Calculated properties

| Compound | Symmetry | System | Method | Result |
|---|---|---|---|---|
| Rh2CuGe | Fm-3m, cubic | - | HSEsol+SOC | density of states within about 0.2 eV of the Fermi level 0.266 states/eV per atom; mean Fermi velocity 7.488 10⁵ m/s |
| Zr3Ga5 | Pmmm, orthorhombic | fixed Ti3Ga5 cell | DFT-r2SCAN | density of states within about 0.2 eV of the Fermi level 0.358 states/eV per atom |